formula; symmetry; expt.; method; result
Rb2OsCl5F; I4mm; -; r2SCAN+rVV10; maximum spin moment within an atomic sphere 0.92 μ_B
Y2CoRuO6; P21/c; ordered moment = 1.71 μB (for Co); r2SCAN+U; "maximum spin moment within an atomic sphere 2.57 μ_B; splitting between spin-up and spin-down bands averaged over the top 1 eV of filled states 0.032 eV; average spin splitting within 1 eV above the conduction band minimum 0.025 eV; energy change from the most favourable altermagnetic order to the most favourable competing order 0.4 meV per magnetic atom"
CsRbMnBr4; P21/m; -; r2SCAN+U+rVV10; maximum spin moment within an atomic sphere 4.38 μ_B
CeRu2Al10; Cmcm, No. 63; ordered moment = 0.34 μB (YbFe2Al10 type, for Ce, antiferromagnetic ordered moment, neutron diffraction); r2SCAN; maximum spin moment within an atomic sphere 0.80 μ_B
MnIn2TeO8; Cmmm, No. 65; -; r2SCAN+U; maximum spin moment within an atomic sphere 2.64 μ_B
(VO)2(SeO3)2·5H2O; C2/c, No. 15; -; r2SCAN+U+rVV10; "maximum spin moment within an atomic sphere 0.72 μ_B; splitting between spin-up and spin-down bands averaged over the top 1 eV of filled states 0.006 eV; average spin splitting within 1 eV above the conduction band minimum 0.010 eV"
antipovite (Cu5O2(PO4)2); -; -; r2SCAN; maximum spin moment within an atomic sphere 0.65 μ_B
MnZrNbO6; P4_2nm, No. 102; -; r2SCAN+U; "maximum spin moment within an atomic sphere 3.39 μ_B; energy change from the most favourable altermagnetic order to the most favourable competing order -11 meV per magnetic atom"
BaSnRuO6; P-31c; -; r2SCAN; maximum spin moment within an atomic sphere 0.97 μ_B
Ba6InSi2; Immm; -; r2SCAN; maximum spin moment within an atomic sphere 0.33 μ_B
Cr4SnGeC2; P-6m2, No. 187; -; r2SCAN; "maximum spin moment within an atomic sphere 2.15 μ_B; energy change from the most favourable altermagnetic order to the most favourable competing order -15 meV per magnetic atom"
YFeSi3; Cmmm, No. 65; -; r2SCAN; maximum spin moment within an atomic sphere 1.33 μ_B